WC run on triclinic ordered Al0.5Ga0.5BiV2O8 in P1, triclinic (remark: doubtful: it includes the strain energy of another functional's geometry) finished: formation energy referenced to the P-1 phases of GaBiV2O8 and AlBiV2O8 = 0.579 meV/atom